DFT results

monoclinic Zr2AsPTeSe (#8) / LAK (remark: doubtful: it includes the strain energy of another functional's geometry) / energy of mixing from Zr2As2TeSe and Zr2P2TeSe in the Imm2 structure: 0.197 meV/atom